Calculated properties

amorphous WO3 with 4.1 OH/nm² (model of the native oxide on W), inhibitor layer of acetic acid (bound by AcOH + OH* → C2H3O2* + H2O), 1.46 nm² cell by rev-vdW-DF2//r2SCAN+rVV10 (remark: r2SCAN+rVV10 missed its lab check on layers' densities and losses; one patch of a glass that a learned potential made) -> reaction energy per added molecule from 0 to 0.7 per nm² -0.17 eV, reaction energy per added molecule from 0.7 to 1.4 per nm² 0.09 eV, reaction energy per added molecule from 1.4 to 2 per nm² 0.06 eV, reaction energy per added molecule from 2 to 2.7 per nm² 0.18 eV
clean copper (111) surface, ordered monolayer of the thiol C6HF5S (R-SH → RS* + ½ H2, R = pentafluorophenyl) by optB88-vdW on rev-vdW-DF2 geometries (remark: not checked against measurements; without the metal adatoms that real thiolates bind; a small difference, which magnifies errors) -> differential reaction energy per molecule from 2.60 to 3.04 molecules/nm² (negative = favorable) -2.2 eV, differential reaction energy per molecule from 3.04 to 3.64 molecules/nm² (negative = favorable) -0.7 eV
amorphous HfO2 with 6.7 OH per nm², inhibitor layer of butanoic acid (bound by nPrCOOH + OH* → C4H7O2* + H2O), 1.19 nm² cell by r2SCAN+rVV10 (remark: this method missed its lab check on layers' densities and losses; one patch of a glass that a learned potential made) -> reaction energy per added molecule from 5 to 5.9 per nm² 0.42 eV
a-Al2O3 slab with 7.2 surface OH per nm², inhibitor layer of (tert-butyl)(dimethylamino)dimethylsilane (bound by SiMe2(tBu)(NMe2) + H* → SiC6H15* + C2H7N), 1.11 nm² cell by r2SCAN+rVV10 (remark: this method missed its lab check on layers' densities and losses; one patch of a glass that a learned potential made; the slab has a lower form; this layer may not form) -> reaction energy per added molecule from 0 to 0.9 per nm² -1.30 eV, reaction energy per added molecule from 0.9 to 1.8 per nm² -1.22 eV, reaction energy per added molecule from 1.8 to 2.7 per nm² -0.06 eV